Calculated properties

compound & symmetry & system & method & result \\
\hline
MgHg$_{3}$S$_{2}$Te$_{2}$ & Pm, no. 6 & - & PBEsol & bulk modulus B 46 GPa \\
Ti$_{2}$Mo$_{2}$CN & Imm2, no. 44 & - & HSE06 & mean density of states in a window of roughly ±0.2 eV centred on E$_{F}$ 0.559 states/eV per atom \\
CoAuCu & P3m1 & +2% biaxial strain in the (11-20) plane & EAM (force field) & ΔE vs. the undeformed cell 6.956 meV atom⁻¹; direction-averaged in-plane stress σ$_{ip}$ (positive for tension) 4.107 GPa \\
Mg3STe2 & P-3m1 & +2% biaxial strain in the (10-10) plane & PBEsol & cell volume per atom 23.5 Å³ per atom \\